First-principles data

TiGeSiN<sub>4</sub> in No. 8
functional: GGA-PBEsol
avg. NN distance at the Ti site (6 neighbors): 2.026 Å

HfTiW2N4O4 in Cm
functional: GGA-PBEsol
avg. NN distance at the Ti site (6 neighbors): 2.084 Å

TiMo<sub>3</sub>N<sub>4</sub> in No. 12
functional: GGA-PBEsol
avg. NN distance at the Ti site (6 neighbors): 2.127 Å

ordered Ti<sub>0.25</sub>Zr<sub>0.75</sub>S<sub>0.5</sub>Se<sub>1.5</sub> in No. 6
functional: PBE+D3(BJ)
avg. NN distance at the Ti site (6 neighbors): 2.544 Å